Computed values

- orthorhombic CrSi2 (chromium disilicide) (Fddd): PET-OMat-S (machine-learned potential) heat of formation -0.32 eV/atom [experimental value: CrSi2 (P6222): formation enthalpy -23 kcal/mol (298 K)]
- orthorhombic SrSnO3 (strontium stannate) (Imma): PBEsol heat of formation -2.29 eV/atom
- orthorhombic AsIn2Ti5 (Fmmm): r2SCAN lattice parameter a 5.793 Å, b 5.794 Å, lattice parameter c 16.46 Å, D_calc 6.539 g/cm^3, average distance from each atom to its closest neighbor 2.807 Å, avg. distance from As to its 12 NNs 2.817 Å
- rhombohedral BiCsNaTl (R3m), neutral thallium self-interstitial, 32-atom cell, from the pure elements: PBEsol energy of formation 0.61 eV
- TiWCu, (100) film, about 8 Å thick (on the ordered crystal's own axes), with Ni for the outermost Cu: HSE12s calculated VBM–CBM gap 0.00 eV
- HfWPd2Si2 (Pmn21): HSE12 volume per atom 15.0 A^3/atom
- trigonal Al4Cl4S3Se (P3m1): PBEsol+D3 me* 0.35 m_e
- tetragonal BiGaNi2Ti2 (I-42d): HSE06 heat of formation -0.49 eV/atom
- orthorhombic Pt4Sr3Zn4 (Immm), neutral zinc antisite on the platinum site (3-fold site), 33-atom cell, from the pure elements: r2SCAN energy of formation 1.07 eV
- orthorhombic MoSSe3W (Pmc2_1), atomically thin sheet, 1 layer: TASK (remark: doubtful) E_vac − E_CBM 3.70 eV
- rhombohedral AgBa6N (R-3), neutral silver vacancy defect, 32-atom cell, from the pure elements: r2SCAN energy of formation 0.36 eV
- tetragonal MgPt6Y (P4/mmm), neutral yttrium antisite on the platinum site (next to 4 Mg and 8 Pt), 32-atom cell, from the pure elements: PBEsol energy of formation -1.23 eV
- hexagonal Rh3W (P6_3/mmc), vanadium atom occupying a tungsten lattice site, 1 in 6: PBEsol density of states within about 0.4 eV of the Fermi energy 0.700 states/eV per atom
- hexagonal NiP3Sr2Zn2 (P6_3/mmc), zirconium atom occupying a strontium lattice site, 1 in 12: LDA density of states within about 0.4 eV of the Fermi energy 0.285 states/eV per atom
- cubic AuBa2Sb (Fm-3m): PBEsol incompressibility 37 GPa
- fcc cobalt, (111) surface, 18.0 Å film: LDA (remark: doubtful: it includes the strain energy of another functional's geometry) E_surf 2.67 J/m2 [experimental value: Co (Fm-3m): mean surface energy 1.95 J/m² (solid-vapour, near melting point)]
- Sr2AlBiO6 (P21/c), neutral O vacancy (site 3 of 3), 40-atom cell: DD-RSH-CAM calculated maximum bandgap in the neighbourhood of the Fermi energy 3.177 eV, calculated HOMO-LUMO energy gap ΔEHL 3.177 eV
- Fe6CoPtNi4 (Cm), neutral Fe vacancy (site 6 of 6), 36-atom cell, from the pure elements: r2SCAN+rVV10 (remark: doubtful: it includes the strain energy of another functional's geometry) energy of formation 1.83 eV
- tetragonal AgF6V (P4_2/mcm), neutral vanadium vacancy defect, 32-atom cell: r2SCAN mean radial displacement of the defect's first coordination shell (positive outward) 0.514 Å, largest displacement of a host atom 0.646 Å
- orthorhombic Hf2IrMn3Ti2 (Pmmm): r2SCAN (remark: doubtful) density of states within about 0.4 eV of the Fermi energy 0.709 states/eV per atom, degree of spin polarisation around EF -68.89 %, Voigt–Reuss–Hill shear modulus 73.01 GPa, VRH-averaged elastic modulus E 188.7 GPa, largest on-site spin moment 1.345 μB, enthalpy of mixing ΔH_mix from the Pmmm end members Hf4Mn3Ir and Ti4Mn3Ir 42.40 meV/atom
- scheelite-type lithium scandium tetrafluoride, (001) surface, 5.0 Å film: r2SCAN+rVV10 VBM depth below vacuum 9.60 eV
- monoclinic Al7Ga5 (C2/m): r2SCAN lattice parameter a 14.74 Å, b 2.834 Å, lattice parameter c 10.76 Å
- hexagonal CuSiY (P6_3/mmc): LDA density of states within about 0.4 eV of the Fermi energy 0.485 states/eV per atom
- Ti5Ga2Sn (Fmmm), Sb substituting for Sn, 1 in 4: HSEsol density of states within about 0.4 eV of the Fermi energy 0.716 states/eV per atom
- VAl2Cl8 (C2/c), neutral Al vacancy, 44-atom cell, from the pure elements: HSE06+D3(BJ) (remark: doubtful: it includes the strain energy of another functional's geometry) energy of formation 5.12 eV
- orthorhombic Cu5Ni7 (Pmm2), aluminum atom occupying a nickel lattice site (site 3 of 5), 1 in 21: HSE12s (remark: doubtful: the run may have ended in a false, metastable or unconverged electronic or spin state) density of states within about 0.4 eV of the Fermi energy 0.227 states/eV per atom, degree of spin polarisation around EF -8.88 %, net magnetic moment of the simulation cell (spin only) 19.06 μB, largest on-site spin moment 1.035 μB
- rhombohedral AuBi2Cs3Rb2 (R-3m), (10-10) surface, 5.5 Å film: HISS E_vac − E_CBM 1.73 eV
- Ti3Si5C8 (Pm), neutral C vacancy (site 6 of 8), 32-atom cell, from the pure elements: PBEsol energy of formation 1.79 eV
- VMoRu (P4/nmm), (100) surface, 6.0 Å film: r2SCAN+D3(BJ) density of states within about 0.2 eV of the Fermi energy 0.911 states/eV per atom
- LiCuAg3Zn4 (Imm2): r2SCAN density of states within about 0.4 eV of the Fermi energy 0.256 states/eV per atom, enthalpy of mixing ΔH_mix from the I4/mmm end members LiAg4Zn4 and LiCu4Zn4 19.57 meV/atom
- CaNiSi3 (I4mm): r2SCAN heat of formation -0.49 eV/atom
- orthorhombic AlCsSe2 (Ama2), lead atom occupying an aluminum lattice site, 1 in 8: HSE06 calculated maximum bandgap in the neighbourhood of the Fermi energy 2.281 eV, calculated HOMO-LUMO energy gap ΔEHL 1.007 eV, net magnetic moment of the simulation cell (spin only) 1 μB, largest on-site spin moment 0.215 μB